{"formula": "VO2", "sg": "C2/m, No. 12", "xc": "DFT (PBE)", "magnetic moment per atom [Bohr magnetons per atom]": 0.00}
{"formula": "TaWRe", "sg": "P4mm", "xc": "DFT (r2SCAN)", "crystallographic density Dx [g cm⁻³]": 18.94, "energy relative to competing phases [meV per atom]": 58, "E_coh [eV per atom]": 8.10, "D(EF) [per eV per atom]": 0.41}
{"formula": "BiMg2AlO6", "sg": "R3", "xc": "DFT (r2SCAN)", "crystallographic density Dx [g cm⁻³]": 5.94, "E_coh [eV per atom]": 4.96}
{"formula": "calcite-type GaBO3", "xc": "DFT (PBE)", "bulk modulus B0 [GPa]": 184}